{"formula": "monoclinic HfO2(001) film on an amorphous SiO2 substrate", "case": "Si atom (bonded to 1 H at 1.46 Å and 3 O at 1.60 to 1.62 Å; bonded to the added H; 2.7 Å into the amorphous SiO2 from the interface) at interstitial H (charge -1; 4.1 Å into the amorphous SiO2 from the interface) in a stack", "xc": "HSE06 ΔSCF", "remark": "atoms' shifts narrowly missed their lab check; one small model of the interface; the frozen core made Si's shifts 12% too large in test molecules", "Si 2p BE shift vs. the same atom without the defect [eV]": -0.75}
{"formula": "SiO2-covered Si(001) (model #3)", "case": "Si atom (bonded to 1 O at 1.64 Å, 1 N at 1.71 Å and 2 Si at 2.29 to 2.34 Å; bonded to the added N; 2.5 Å into the Si from the interface) at a regular Si-Si bond with added NH (charge 0; 1.2 Å into the Si from the interface) in a stack", "xc": "r2SCAN ΔSCF on HSE06 geometries", "remark": "atoms' shifts narrowly missed their lab check; one small model of the interface; the frozen core made Si's shifts 12% too large in test molecules", "Si 2p core-level shift relative to the mean binding energy inside defect-free Si [eV]": 1.03}
{"formula": "nitrided SiO2 on the 4H-SiC{0001} faces", "case": "Si atom (bonded to 3 O at 1.65 to 1.69 Å and 1 Si at 2.56 Å; 1.4 Å from the defect's centre; 5.6 Å into the amorphous SiO2 from the interface at the Si face (0001) of 4H-SiC) at an O vacancy (charge 0; 5.4 Å into the amorphous SiO2 from the interface at the C face (000-1) of 4H-SiC) in a stack", "xc": "r2SCAN ΔSCF on HSE06 geometries", "remark": "atoms' shifts narrowly missed their lab check; one small model of the interface; the frozen core made Si's shifts 12% too large in test molecules; includes this model's interface dipole", "ΔEB(Si 2p) relative to the mean EB inside the 4H-SiC without the defect [eV]": 2.52}
{"formula": "SiO2/Si3N4", "case": "Si atom (bonded to 3 N at 1.79 to 2.07 Å; 3.5 Å from the defect's centre; 6.2 Å into the amorphous Si3N4 from the other interface) at an N vacancy (charge -3; 4.6 Å into the amorphous Si3N4 from the interface) in a stack", "xc": "r2SCAN ΔSCF on HSE06 geometries", "remark": "atoms' shifts narrowly missed their lab check; one small model of the interface; atoms move off their sites; the frozen core made Si's shifts 12% too large in test molecules; not converged with the cell's size", "silicon 2p binding energy minus its average over the interior of the amorphous Si3N4 lacking the defect [eV]": -3.24}
{"formula": "4H-SiC", "sg": "P6_3mc, #186", "case": "interstitial Ag, 4H polytype, charge +1, atom: Si with 4 C at 1.80 to 2.07 Å and 1 Ag at 2.26 Å, 2.3 Å from the defect", "xc": "r2SCAN ΔSCF", "remark": "such values missed their lab check; the frozen core may make Si's shifts 10 to 20% too large", "Si 2p binding energy shift with respect to the corresponding site in the pristine bulk [eV]": 0.75, "Si 2p core-level binding energy shift relative to the average over Si sites in the perfect crystal [eV]": 0.77, "initial-state contribution to the Si 2p core-level shift relative to the same site in the perfect crystal [eV]": 0.91, "screening contribution to the Si 2p binding-energy shift with respect to the corresponding site in the pristine crystal [eV]": -0.16}
{"formula": "HfO2/SiO2/Si0.75Ge0.25(001) (channel strained to Si)", "case": "Si atom (bonded to 1 O at 1.65 Å, 1 Br at 2.25 Å, 1 Si at 2.31 Å and 1 Ge at 2.32 Å; bonded to the added Br; 0.8 Å into the Si0.75Ge0.25 from the Si0.75Ge0.25/SiO2 interface at the channel's upper face) at a Si dangling bond (backed by one Ge, one O and one Si) with added Br (charge 0; 0.2 Å into the Si0.75Ge0.25 from the Si0.75Ge0.25/SiO2 interface at the channel's upper face) in a stack", "xc": "PBEsol ΔSCF on HSE06 geometries", "remark": "atoms' shifts narrowly missed their lab check; one small model of the interface; the alloy is an ordered stand-in; the frozen core made Si's shifts 12% too large in test molecules", "Si 2p core-level shift (CLS) from the mean binding energy inside the Si0.75Ge0.25 in the absence of the defect [eV]": 1.41, "ΔE_init(Si 2p) relative to the mean binding energy inside defect-free Si0.75Ge0.25 [eV]": 0.94, "Si 2p CLS, final-state term (zero at the mean line inside defect-free Si0.75Ge0.25) [eV]": 0.47}
{"formula": "pseudomorphic Si0.5Ge0.5 on Si(001)", "case": "Si atom (bonded to 2 Si at 2.37 Å and 1 Ge at 2.56 Å; 2.0 Å from the defect's centre; 0.8 Å into the Si from the interface) at a Si vacancy (charge 0; 0.7 Å into the Si0.5Ge0.5 from the interface) in a stack", "xc": "PBEsol ΔSCF on HSE06 geometries", "remark": "atoms' shifts narrowly missed their lab check; one small model of the interface; the frozen core made Si's shifts 12% too large in test molecules", "Si 2p BE shift vs. the same atom without the defect [eV]": 0.04, "initial-state part of the defect-induced Si 2p BE shift (same atom, with vs. without the defect) [eV]": 0.44, "final-state relaxation contribution to the Si 2p BE shift vs. the same atom with no defect [eV]": -0.40}
{"formula": "GaN capped with SiO2 on its polar surfaces", "case": "Si atom (bonded to 3 O at 1.57 to 1.67 Å and 1 N at 1.80 Å; 2.1 Å from the defect's centre; 1.1 Å into the amorphous SiO2 from the interface at the N face (000-1) of GaN) at an O vacancy (charge +2; 1.3 Å into the amorphous SiO2 from the interface at the N face (000-1) of GaN) in a stack", "xc": "PBEsol ΔSCF on HSE06 geometries", "remark": "atoms' shifts narrowly missed their lab check; one small model of the interface; includes a wider rearrangement of the stack; the frozen core made Si's shifts 12% too large in test molecules", "silicon 2p binding energy minus its average over the interior of the amorphous SiO2 lacking the defect [eV]": 0.04, "initial-state component of the Si 2p binding-energy shift, referenced to the average peak position inside the pristine a-SiO2 [eV]": 0.64, "Si 2p final-state shift, referenced to the mean peak position in the interior of the pristine amorphous SiO2 [eV]": -0.60}
{"formula": "SiO2/Si0.75Ge0.25(001) strained to Si", "case": "Si atom (bonded to 3 Si at 2.33 to 2.34 Å and 1 Ge at 2.39 Å; 2.9 Å from the defect's centre; 7.8 Å into the Si0.75Ge0.25 from the interface) at interstitial H (charge +1; 8.1 Å into the Si0.75Ge0.25 from the interface) in a stack", "xc": "PBEsol ΔSCF on HSE06 geometries", "remark": "atoms' shifts narrowly missed their lab check; one small model of the interface; the alloy is an ordered stand-in; the frozen core made Si's shifts 12% too large in test molecules", "Si 2p BE shift vs. the same atom without the defect [eV]": 0.29, "initial-state part of the defect-induced Si 2p BE shift (same atom, with vs. without the defect) [eV]": 0.30, "final-state relaxation contribution to the Si 2p BE shift vs. the same atom with no defect [eV]": -0.01}